{"compound": "hydroxylated (0001) surface of wurtzite ZnO with 5.6 bridging OH groups per nm²", "system": "surface Zn atom (bonded to 4 O; 1.3 Å below the adsorbate-free surface's top heavy atom; one of 3 alike) beside intact adsorbed Mo(CO)6, adsorbate coverage of 0.92 per nm²", "method": "r²SCAN ΔSCF on r²SCAN+rVV10 geometries", "remark": "its lab check passed, but had no case like this; the slab has an unscreened polarization field; the slab's own field lowers the top's lines by roughly 0.2 eV against the substrate's; its calibration, in a metal, may not carry over; a bond of the surface opens", "binding energy E_b of the zinc 2p3/2 level with respect to the vacuum level of the surface without adsorbates (calibrated to one measured line) [eV]": 1024.44}